First-principles data

GaAlN2 (P3m1, no. 156), -1% (0001) biaxial strain
functional: DFT (PBE)
calculated min. direct gap: 2.593 eV

molybdenum diselenide, 2D form
functional: PBE+rVV10L
calculated min. direct gap: 1.504 eV